crystal; symmetry; case; theory; result
ZrIn2I6; R-3, #148; 2D form, layer count 4; rVV10; calculated electronic band gap 1.35 eV
Cu3Ni4Co (11-20) surface; P3m1, #156; 4.9 Å slab; HSE; work function 4.24 eV
ordered Mg0.2Cd0.8S0.6Se0.4 (11-20) surface; R3m, #160; 4.2 Å slab; HISS; calculated electronic band gap 3.51 eV
Hf2IrAl8; P4/mmm; -; GGA-PBEsol; calculated electronic band gap 0.00 eV